compound & case & theory & remark & Hf-177 isotropic HFCC [MHz] & ¹⁷⁷Hf anisotropic hyperfine parameter b (A∥ = a + 2b) [MHz] \\
\hline
baddeleyite-type HfO$_2$ & F incorporated on the O sublattice adjacent to N incorporated on the O sublattice, charge -1, spin 1/2, on the O site with 4 Hf at a mean 2.20 Å and the O site with 3 Hf at a mean 2.08 Å, about C1 symmetry, nucleus: Hf with 7 O at 2.07 to 2.24 Å, 3.19 Å from the atom with the most spin & PBEsol on HSE06 geometries & hardly checked against measurements for such a metal; the orbital term is left out, and may be large; the isotropic part lacks core polarization & -10.7 & 5.80 \\